HSE06 on r²SCAN geometries predicts that a Ga atom (with a share of the trapped electrons; neighbours O at 1.87, 1.89 and 1.90 Å; nearest metal Ga at 2.54 Å; 1.51 Å from the defect) at an O vacancy (charge 0; the missing O was bonded to 3 Ga; nearest metals Ga at 1.5 Å, Ga at 1.9 Å, Ga at 2.1 Å, Zn at 3.2 Å and Zn at 3.6 Å) in amorphous Ga-Zn-O with Ga:Zn = 1:1 (remark: such values missed their lab check; a learned potential made the glass; includes a lasting rearrangement of the glass) has a ⁷¹Ga quadrupole coupling C_Q (eQV_zz/h) of -13.7 MHz and a η (EFG) of 0.57. DFT-r2SCAN predicts that an In atom (bonded to 6 O; 3.12 Å from the defect) at an O vacancy (charge +2; the missing O was bonded to 2 In and 1 Ga; nearest metals In at 2.0 Å, In at 2.3 Å, Ga at 2.5 Å, In at 3.1 Å and In at 3.4 Å) in non-crystalline In–Ga–Zn oxide with [In]:[Ga]:[Zn] = 2:1:1 (remark: such values missed their lab check, which had only other elements; a learned potential made the glass; includes a lasting rearrangement of the glass) has a C_Q (e²qQ/h) of ¹¹⁵In of -171 MHz and a η (EFG) of 0.18. DD-PBE0 on HSE06 geometries gives the (Cd_In + Cd_In) complex in indium monophosphide (InP) (charge -1, spin 1/2, about C2v symmetry, nucleus: In with 4 P at 2.52 to 2.57 Å, 2.52 Å from the atom with the most spin, mean of 2 alike) (remark: probably depends on the cell's size; the isotropic part lacks core polarization) an indium-115 isotropic HFC constant of -59.6 MHz and an anisotropic ¹¹⁵In hyperfine interaction constant b (A∥ = a + 2b) of -1.31 MHz. r²SCAN+rVV10 predicts that Ge(100)-(2×1) slab, one OH plus one H per dimer, every OH on the same row side, after Cl substitution of 2.3 OH per square nanometre (periodic surface cell, 1.28 nm² in area) (remark: from a provisional projection) has an ICOHP_avg,before of retained Ge–Ge back bonds for surface Ge that ends up bonded to 1 added Cl of -5.09 eV and a final-state average ICOHP of the unbroken back bonds to Ge of surface Ge atoms having 1 added Cl neighbors of -5.02 eV. r²SCAN molecular dynamics predicts that one impact of a neutral 25 eV H atom on rearranged form of amorphous Si3N4 with F and NH (incident along the normal, aimed at a point 0.1 Å from the highest Si atom, on a line that passes 0.69 Å from F 0.6 Å above the top and 0.10 Å from Si 0.8 Å below the top, slab at 0 K) (remark: not checked against measurements; one trajectory, not a mean; a learned potential made the glass) has an E_kin(reflected H) of 21.46 eV, an energy ratio E_1/E_0 of the scattered H projectile of 85.9 %, a polar emission angle of reflected hydrogen, measured from the target normal of 43 ° and an angle between the incident and final velocities of the scattered H of 137 °. PBEsol ΔSCF on r²SCAN geometries gives Rhᵢ in gallium mononitride (GaN) (charge -1, atom: Ga with 2 N at 1.87 to 1.91 Å and 1 Rh at 2.16 Å, 2.2 Å from the defect) (remark: such values missed their lab check, which had only other elements) a binding-energy shift of the Ga 2p photoemission peak from its position in the defect-free material of -0.50 eV. r²SCAN ΔSCF on r²SCAN+rVV10 geometries gives a C atom (bonded to 3 H and C; one of 8 alike) of intact adsorbed Ti(OiPr)4 on bare NiSi (010) substrate (Pnma axes, b < a, c) (0.44 nm⁻² coverage) (remark: not checked against measurements; the thin slab distorts; the surface is metastable, as it has a lower form; partly dissociated, with a bond stretched by over 18%) a core-level C 1s binding-energy shift (relative to C bonded to 3 H and C in gaseous Ti(OiPr)4, after adding the adsorbate-free surface's work function) of -0.13 eV, an initial-state part of the C 1s shift (relative to C bonded to 3 H and C in gaseous Ti(OiPr)4, after adding the adsorbate-free surface's work function) of 1.41 eV and a final-state (screening) part of the C 1s shift (relative to C bonded to 3 H and C in gaseous Ti(OiPr)4, after adding the adsorbate-free surface's work function) of -1.54 eV. HSE06 on r²SCAN geometries predicts that Sb-on-Al substitution in the Sb core of the 90° partial dislocation (Shockley type) in aluminium antimonide (AlSb) [F-43m, No. 216] (Burgers vector 1/6⟨112⟩, line along ⟨110⟩, glide plane (111), core structure: glide set, with the double-period reconstruction, one defect per 17.5 Å of line) (remark: not checked against measurements) has an equilibrium charge state q at the dislocation core for E_F = E_VBM + E_g/2 of -2 e, a most stable charge state in the bulk with the Fermi level at mid-gap of 1 e, a (+2/+1) transition level above the bulk valence band maximum for the defect in bulk material of 0.52 eV, a (+1/0) transition level above the bulk valence band maximum for the defect in bulk material of 0.91 eV and a (0/-2) transition level above the bulk valence band maximum for the defect in bulk material of 1.73 eV. r²SCAN+rVV10 gives one CO2 molecule in amorphous As2Se3 (at one cell's bottleneck, centred 1.62 Å from the nearest atom of the undisturbed glass, closest contact O to Se 3.04 Å, at the transition state) (remark: a learned potential made the glass) an atoms-in-molecules (AIM) net molecular charge of -0.08 e, a largest bond distance within the molecule of 1.172 angstrom, a largest atomic displacement u_max (glass atoms only) of 2.43 angstrom and a glass-network distortion energy ΔE_dist of 0.55 eV. BEEF-vdW on rescaled rev-vdW-DF2 geometries gives Ni in place of one Ti atom 0.4 Å below the Si/Ti-terminated TiSi(210) surface (axes b < c < a) (remark: the same calculation in rev-vdW-DF2 missed its lab check on pure metals) an energy of substituting an atom from ferromagnetic solid nickel for titanium, with the removed atom going to solid titanium of 0.79 eV and a ΔE_seg (this site minus the equivalent site at 5.1 Å depth) of -1.31 eV. rev-vdW-DF2 predicts that MoCl₅ on θ-TaN(0001) with a full NH layer in place of the next N layer (adsorbed without dissociation, 1.12/nm²) (remark: not checked against measurements; an idealized termination) has an E_ad (negative values indicate attraction to the surface) of -1.58 eV. r²SCAN on r²SCAN+rVV10 geometries predicts that an N atom (bonded to C and Ta, and to Ru of the surface) of intact adsorbed Ta(NtBu)(NEt2)3 on clean Ru(0001) (0.63 nm⁻² coverage) has a Bader charge on N in the ground state of -1.19 e, a Bader charge on N in the core-hole state, including the charge of the hole of -1.15 e and an increase in the adsorbate's Bader electron population with the core hole (an overestimate of the charge transfer) of 0.80.